## WMoTe$_{4}$, 2D sheet
r²SCAN results
electron affinity χ: 3.85 eV

## Bi$_{2}$Te$_{2}$Se, 2D sheet, +2% biaxial strain in its plane
HSE06@PBE results
electron affinity χ: 4.64 eV

## zirconium molybdate, 2D sheet
LDA results
electron affinity χ: 5.82 eV

## HgCdCl$_{4}$, 2D sheet
GGA-PBE results
electron affinity χ: 4.78 eV

## HfSnSSe$_{3}$, 2D sheet, +3% biaxial strain in its plane
HSE06 results
remark: doubtful
electron affinity χ: 5.71 eV

## calcium hydride iodide, 2D sheet, on the lattice of CaHBr
PBE0@PBE results
electron affinity χ: 1.68 eV

## SnPtSe$_{4}$, 2D sheet
SCAN results
electron affinity χ: 4.56 eV

## GeSSe, 2D sheet, on the lattice of SnSSe
GGA-PBE results
remark: doubtful
electron affinity χ: 5.82 eV

## SnGeBi$_{4}$Te$_{8}$, 2D sheet
GGA-PBE results
electron affinity χ: 4.34 eV

## InTe, sheet, on the lattice of InSe
HSE06@PBE results
electron affinity χ: 3.38 eV

## Sn$_{4}$SeS$_{7}$, 2D sheet
rVV10 results
remark: doubtful
electron affinity χ: 5.45 eV

## NaSbBr$_{4}$, 2D sheet
LDA results
electron affinity χ: 4.97 eV

## platinum diselenide, 2D sheet
HSE06 results
electron affinity χ: 4.27 eV

## InGaSSe, sheet, +4.8% uniaxial strain in its plane, at right angles to a shortest lattice vector
HSE06@PBE results
remark: doubtful
electron affinity χ: 4.75 eV

## silicon phosphide, 2D sheet, -2% biaxial strain in its plane
GGA-PBEsol results
electron affinity χ: 3.91 eV

## ZrSn$_{2}$S$_{3}$Se$_{3}$, 2D sheet, on the lattice of TiSn2S3Se3
HSEsol results
remark: doubtful
electron affinity χ: 5.51 eV

## BiInSTe2, sheet
PBEsol+D3(BJ) results
remark: doubtful
electron affinity χ: 4.78 eV

## PbSiCS, 2D sheet
rev-vdW-DF2 results
remark: doubtful
electron affinity χ: 4.44 eV

## WMoS2Te2, sheet, +2% biaxial strain in its plane
vdW-DF-cx results
electron affinity χ: 4.21 eV

## ZrSSe, sheet
vdW-DF-C09 results
remark: doubtful
electron affinity χ: 5.19 eV

## As2Se3, sheet
HSE06@PBE results
electron affinity χ: 3.48 eV

## Re$_{2}$MoS$_{5}$Se, 2D sheet
GGA-PBE results
remark: doubtful
electron affinity χ: 4.41 eV

## GeInSbSe$_{4}$, 2D sheet
HSE06@PBE results
remark: doubtful
electron affinity χ: 4.90 eV

## hafnium oxide, 2D sheet
HSE06@PBE results
electron affinity χ: 2.39 eV